Calculated properties

At the HSE06 level, Li2MgIn (space group Fm-3m) shows an electronic density of states near the Fermi level (within about 0.2 eV) of 0.265 states/eV per atom and a Fermi-surface average of vF of 11.36 10⁵ m/s.